r2SCAN run on Pt6Ga8Si (space group R-3), (0001) surface, 10.5 Å film finished: density of electronic states g(E) within roughly 0.2 eV on either side of the Fermi level = 0.285 states/eV per atom
HISS run on Pd9NiSn2 (space group P4/mmm) (remark: not the ground state; doubtful) finished: density of electronic states g(E) within roughly 0.4 eV on either side of the Fermi level = 0.607 states/eV per atom
r²SCAN+rVV10 run on Ti3AuC (space group Pm-3m, #221), substitutional boron on the carbon site (BC), 1 in 8 finished: substitution energy E_sub = 1.57 eV
HSE06 run on IrCo2Pt (space group P4/nmm, #129), (1 0 0) slab, 5.6 Å film (remark: doubtful: it includes the strain energy of another functional's geometry) finished: γ_surf = 1.98 J/m^2
MS2 run on SnPtSe4 (space group C2/m, #12) finished: CBM effective mass = 0.35 mₑ
PBEsol run on YPd5Sn (space group P4/mmm, #123), neutral yttrium-on-tin antisite (YSn), 28-atom cell finished: density of electronic states g(E) within roughly 0.4 eV on either side of the Fermi level = 0.274 states/eV per atom
GAM run on Ti2VO6 (space group P42/mnm, #136), neutral titanium-site vacancy (v_Ti), 36-atom cell finished: calculated widest DOS gap near the Fermi level EF = 1.222 eV, calculated HOMO-LUMO energy gap ΔEHL = 1.222 eV
HSE06 run on Au4InBiSb2 (space group I4/mmm, #139), substitutional lead on the bismuth site (PbBi), 1 in 4 finished: density of electronic states g(E) within roughly 0.4 eV on either side of the Fermi level = 0.394 states/eV per atom
PBEsol run on Ru4FeGa5 (space group P4/mmm), (110) surface, 6.3 Å film finished: calculated band gap = 0.00 eV
GW (G₀W₀@r²SCAN) run on CsLaIn2Br6 (space group R3, #146) finished: calculated widest DOS gap near the Fermi level EF = 4.697 eV, calculated HOMO-LUMO energy gap ΔEHL = 4.697 eV
HSE06 run on CdMgZn3O5 (space group P1, #1) (remark: doubtful: it includes the strain energy of another functional's geometry) finished: ΔE_mix vs. I-4 CdZn4O5 and I-4 CdMg4O5 = -4.170 meV atom⁻¹
LDA run on Mg3In2SnO8 (space group Cm, #8), neutral oxygen-site vacancy (VO) (site 2 of 8), 28-atom cell, from the pure elements (remark: doubtful: it includes the strain energy of another functional's geometry) finished: formation energy E_f = 4.67 eV